PET-OMAD-S (machine-learned potential) gives neutral Vac<sub>Se</sub> (site 4 of 4) in NaTi<sub>5</sub>Se<sub>8</sub> (space group C2/m) (28 atoms per supercell, pure elements as reference) a formation energy of 2.79 eV.

revTPSS predicts that neutral Li<sub>i</sub> in Mg<sub>2</sub>Ge<sub>3</sub>O<sub>8</sub> (space group P6<sub>3</sub>mc) (26 atoms per supercell, pure elements as reference) (remark: doubtful: it includes the strain energy of another functional's geometry) has a formation energy of -0.38 eV.

DFT-LDA predicts that neutral Y<sub>i</sub> in Y<sub>8</sub>C<sub>4</sub>Bi (space group C2/m) (26 atoms per supercell, pure elements as reference) (remark: doubtful: it includes the strain energy of another functional's geometry) has a formation energy of 2.45 eV.

MACE-MPA-0 (machine-learned potential) predicts that a neutral Nb interstitial in NiNbGe2 (space group P4/nmm) (32-atom cell, from the pure elements) has a formation energy of 3.33 eV.

DFT (PBEsol) gives neutral Mn<sub>Pt</sub> in ZrMnPt<sub>2</sub> (space group P4/mmm) (32 atoms per supercell, pure elements as reference) a formation energy of 1.83 eV.

r2SCAN meta-GGA gives neutral Vac<sub>Pt</sub> (site 2 of 4) in Ta<sub>2</sub>Pt<sub>9</sub>Ag (space group P4/mmm) (24 atoms per supercell, pure elements as reference) a formation energy of 1.96 eV.

DFT (PBEsol) gives neutral H<sub>i</sub> in IrCoGa<sub>2</sub> (space group Fm-3m) (32 atoms per supercell, pure elements as reference) a formation energy of 0.99 eV.

r²SCAN+SOC gives a neutral C interstitial in TiNbZn2 (space group P4/mmm) (32-atom cell, from the pure elements) a formation energy of -0.22 eV.

rev-vdW-DF2 predicts that a neutral Se-on-S antisite (site 5 of 6) in HfSn3S6Se2 (space group P3m1) (36-atom cell, from the pure elements) has a formation energy of 0.53 eV.

r2SCAN meta-GGA gives neutral Nb<sub>Sn</sub> (site 3 of 3) in SrNb<sub>6</sub>Sn<sub>6</sub> (space group P6/mmm) (26 atoms per supercell, pure elements as reference) a formation energy of 2.08 eV.

HSE06 hybrid DFT gives neutral Vac<sub>Te</sub> (site 3 of 3) in Ba<sub>2</sub>AlTe<sub>4</sub> (space group P2<sub>1</sub>/m) (28 atoms per supercell, pure elements as reference) (remark: doubtful: it includes the strain energy of another functional's geometry) a formation energy of 0.65 eV.

HSE06 hybrid DFT gives neutral Va<sub>Si</sub> in V<sub>2</sub>MoSi (space group Ama2) (32 atoms per supercell, pure elements as reference) (remark: doubtful: it includes the strain energy of another functional's geometry) a formation energy of 5.93 eV.

DFT-LDA gives neutral Vac<sub>P</sub> (site 5 of 5) in ordered GaP<sub>0.625</sub>As<sub>0.375</sub> (space group R3m) (48 atoms per supercell, pure elements as reference) (remark: doubtful: it includes the strain energy of another functional's geometry) a formation energy of 3.46 eV.

r2SCAN meta-GGA predicts that neutral Li<sub>i</sub> in EuTa<sub>2</sub>O<sub>6</sub> (space group P4/mmm) (36 atoms per supercell, pure elements as reference) has a formation energy of -0.58 eV.

r2SCAN meta-GGA predicts that neutral Vac<sub>Ba</sub> in Ba<sub>2</sub>GeTe<sub>2</sub>F<sub>2</sub> (space group P-4m2) (28 atoms per supercell, pure elements as reference) has a formation energy of 4.80 eV.

DFT-LDA predicts that a neutral H interstitial in SiGe (space group R3) (48-atom cell, Si-rich) (remark: doubtful: it includes the strain energy of another functional's geometry) has a formation energy of 0.89 eV.

HSE06 hybrid DFT gives neutral Vac<sub>Ga</sub> (site 2 of 3) in Ga<sub>5</sub>AlP<sub>2</sub>Sb<sub>4</sub> (space group P1) (24 atoms per supercell, pure elements as reference) (remark: doubtful: it includes the strain energy of another functional's geometry) a formation energy of 3.30 eV.

optB88-vdW predicts that neutral H<sub>i</sub> in NbCuSe<sub>2</sub> (space group P6<sub>3</sub>mc) (32 atoms per supercell, pure elements as reference) (remark: doubtful: it includes the strain energy of another functional's geometry) has a formation energy of 0.69 eV.

HSE06 hybrid DFT gives a neutral Al interstitial in Sr2Zn7Al (space group P-4m2) (30-atom cell, from the pure elements) (remark: doubtful: it includes the strain energy of another functional's geometry) a formation energy of 1.38 eV.

DFT (PBEsol) gives neutral Vac<sub>C</sub> (site 1 of 2) in Ge<sub>2</sub>Si<sub>3</sub>C<sub>3</sub> (space group Amm2) (32 atoms per supercell, pure elements as reference) a formation energy of -1.56 eV.

r²SCAN+rVV10 predicts that neutral Pt<sub>i</sub> in Mg<sub>3</sub>Y<sub>3</sub>PtCuAl (space group P3) (27 atoms per supercell, pure elements as reference) (remark: doubtful: it includes the strain energy of another functional's geometry) has a formation energy of -1.17 eV.

DFT (PBEsol) predicts that a neutral Hg-on-Zn antisite in Hg2Zn2OF6 (space group Fd-3m) (44-atom cell, from the pure elements) has a formation energy of 3.48 eV.

DFT (PBEsol) gives the neutral carbon interstitial (C_i) in hexagonal TiCrIr6 (space group P-6m2) (24-atom cell, from the pure elements) a formation energy of 1.93 eV.

HSE06 hybrid DFT gives neutral Ga<sub>In</sub> (site 1 of 3) in In<sub>3</sub>Ga<sub>4</sub>PAs<sub>6</sub> (space group R3m) (42 atoms per supercell, pure elements as reference) (remark: doubtful: it includes the strain energy of another functional's geometry) a formation energy of -0.40 eV.

r²SCAN+D3(BJ)-ATM+SOC gives neutral Zr<sub>Sb</sub> in Zr<sub>4</sub>AlC<sub>2</sub>Sb (space group P-6m2) (32 atoms per supercell, pure elements as reference) (remark: doubtful: it includes the strain energy of another functional's geometry) a formation energy of 1.87 eV.

HSE06 hybrid DFT predicts that neutral Vac<sub>Au</sub> (site 4 of 4) in La<sub>3</sub>Au<sub>8</sub>Al<sub>3</sub> (space group P-1) (28 atoms per supercell, pure elements as reference) (remark: doubtful: it includes the strain energy of another functional's geometry) has a formation energy of 1.55 eV.

HSE06+D3(BJ) predicts that neutral F<sub>i</sub> in Hf<sub>2</sub>ZrTiSe<sub>8</sub> (space group P3m1) (36 atoms per supercell, pure elements as reference) (remark: doubtful: it includes the strain energy of another functional's geometry) has a formation energy of -1.35 eV.

PBEsol+D3(BJ) gives neutral Vac<sub>Li</sub> in NaLiBe<sub>2</sub>P<sub>2</sub> (space group P-3m1) (54 atoms per supercell, pure elements as reference) (remark: doubtful: it includes the strain energy of another functional's geometry) a formation energy of 2.74 eV.

PET-OMat-S (machine-learned potential) predicts that a neutral Y-on-Au antisite in YRhAu2 (space group I4/mmm) (36-atom cell, from the pure elements) has a formation energy of -0.11 eV.

r2SCAN meta-GGA gives neutral Vac<sub>Ge</sub> (site 2 of 3) in La<sub>2</sub>NiAu<sub>3</sub>Ge<sub>4</sub> (space group P-4m2) (30 atoms per supercell, pure elements as reference) a formation energy of 0.27 eV.

DFT-LDA predicts that neutral Te<sub>S</sub> in La<sub>2</sub>ScTe<sub>2</sub>S<sub>2</sub> (space group I4/mmm) (35 atoms per supercell, pure elements as reference) (remark: doubtful: it includes the strain energy of another functional's geometry) has a formation energy of 2.26 eV.

r²SCAN+rVV10 predicts that neutral Ga<sub>Ni</sub> (site 1 of 3) in Y<sub>2</sub>Ni<sub>4</sub>Ga<sub>3</sub>Si (space group P-4m2) (30 atoms per supercell, pure elements as reference) has a formation energy of -0.16 eV.